Calculations on Cd4SnSe5 (I4/mmm) (+1.5% uniaxial strain along [110]) with PBEsol yield a density of states within about 0.2 eV of the Fermi energy of 0.167 states/eV per atom, an E_strained − E_unstrained of 1.361 meV/atom and a uniaxial stress σ (positive in tension) of 1.378 GPa.
Calculations on PtCu5Al4 (P3m1) with EAM (force field) yield a volume per atom of 14.0 Å³/atom.
With PBEsol, we obtain for Ti2Cu7 (Fmmm) a formation energy per atom of -0.07 eV/atom.
With SevenNet-0 (machine-learned potential), we obtain for La3Au2Si4 (C2/m) a volume per atom of 22.8 Å³/atom.
Calculations on Rb2WBr2I4 (I4/mmm) with HSE06 (remark: doubtful: it includes the strain energy of another functional's geometry) yield a formation energy per atom of -0.92 eV/atom.
With PBEsol, we obtain for Ru2RhNi2Ga5 (R-3m) (on the lattice of Ru2RhNi2Al5) a density of states within about 0.2 eV of the Fermi energy of 0.412 states/eV per atom.
Calculations on bcc niobium metal (-1% uniaxial strain along [001]) with LAK yield a density of states within about 0.2 eV of the Fermi energy of 1.518 states/eV per atom, an average Fermi velocity of 5.517 10⁵ m/s, an E_strained − E_unstrained of 1.027 meV/atom and a uniaxial stress σ (positive in tension) of -1.486 GPa.
With HLE17, we obtain for C6H8As2 (P21/c) (at 4 GPa) an electron effective mass of 0.52 m₀.
Calculations on Ru2VO6 (P4_2/mnm) with MVS yield a density of states within about 0.4 eV of the Fermi energy of 0.601 states/eV per atom.
Calculations on TiSnTaS6 (P3m1) with N12 yield a density of states within about 0.2 eV of the Fermi energy of 0.320 states/eV per atom.
With MVS, we obtain for Y3FeSn (Pm-3m) a computed E_gap of 0.00 eV.
With HSE06, we obtain for PdPt2NiGe2 (P3m1) (at 3 GPa) a density of states within about 0.2 eV of the Fermi energy of 0.254 states/eV per atom.